* (110)-oriented tetragonal CdBeSi2P4 surface (I-4, #82), top layer P, then BeSi, from the bulk band edges: DFT-HSE06 electron affinity 4.05 eV
* rhombohedral Ga4HgAs4Se (R3m, #160), Se monovacancy, at the allowed chemical potentials that minimize its formation energy: r2SCAN+rVV10 with HSE06 band edges formation energy with Fermi level in mid gap 0.81 eV
* (100)-oriented rock-salt manganese monoxide surface, top layer MnO, then MnO, from the bulk band edges: r2SCAN+U ionization energy 4.26 eV
* (100)-oriented monoclinic Bi2La5O12 surface (C2/m, #12), top layer 2 O, then 2 O and 2 La: DFT-r2SCAN work function 5.93 eV
* trigonal SnBiSbO6 (P312, #149), O monovacancy: r2SCAN with HSE06 band edges (remark: further charges may be stable) transition level above valence band (+2/0) 1.50 eV, transition level below conduction band (+2/0) 1.94 eV, transition level above valence band (0/-2) 2.99 eV, transition level below conduction band (0/-2) 0.46 eV
* CuSCN (P63mc), Cu vacancy, in equilibrium with the phases into which the crystal would decompose: r2SCAN with HSE06 band edges (remark: further charges may be stable) formation energy with Fermi level in mid gap -0.80 eV
* TiPt1.5Ir1.5 (Pm-3m, #221), chemically disordered alloy: DFT-r2SCAN formation energy -0.87 eV per atom
* Ca2PdO4 (Pbam), Cl on O's site, site 4g at 0.21 0.05 0, in equilibrium with the phases into which the crystal would decompose: r2SCAN with HSE06 band edges formation energy with Fermi level in mid gap 1.86 eV
* (001)-oriented orthorhombic AlY2Ge3 surface (Pnma, #62), top layer Y, then Ge: DFT-r2SCAN outer atoms move out from slab middle (Y) -0.05 Å
* (001)-oriented orthorhombic Ca5Se4S surface (Immm, #71), top layer a half-occupied layer of CaSe, then CaSe, CaSe and CaSe, from the bulk band edges: r2SCAN+rVV10 ionization energy 5.04 eV
* (110)-oriented cubic AlIn7As8 surface (F-43m, #216), top layer As, then In4As2, from the bulk band edges: r2SCAN+rVV10 ionization energy 5.13 eV
* TiGeVO6 (P42nm), (110) surface, ending in 3 O over Ti2Ge2V2O6, from the bulk band edges: r2SCAN+U electron affinity 5.35 eV